crystal; symmetry; method; remark; ΔE relative to P1 [meV atom⁻¹]
ZrSeTe; C2/m, No. 12; MS2; doubtful: it includes the strain energy of another functional's geometry; -2.20
TeSe; P63mc, No. 186; RPA@r2SCAN; doubtful: it includes the strain energy of another functional's geometry; 458.7
MoSeTe; P-3m1; LDA; doubtful: it includes the strain energy of another functional's geometry; -43.96